{"formula": "cubic Y2O3", "sg": "Ia-3", "case": "interstitial H next to interstitial O, charge -1, C1 symmetry", "xc": "HSE06 at r²SCAN's lattice", "d(H···O) from the defect H to the closest acceptor it faces [Å]": 1.48, "bond length r(O–H) in the defect centre [Å]": 0.999}